LaRu2GeP (I4mm), neutral Ge-on-Ru antisite, 25-atom cell, from the pure elements by PBEsol → ΔEf 2.5 eV
Zn₅Pd, slab cut parallel to the (010) plane, approx. thickness 12 Å, Cd instead of the outermost Zn by HSE06 → E_vac − EF 4.0 eV
monoclinic Al₂GaCu₃Se₆ (No. 5), Co_Al defect (site 1 of 3), site fraction 1/8 by PBEsol → total magnetization of the cell 2 μ_B, largest on-site spin moment 1.708 μ_B
orthorhombic FeRhCaAs₂ (No. 22) by PBEsol → mean atomic volume 17 Å3/atom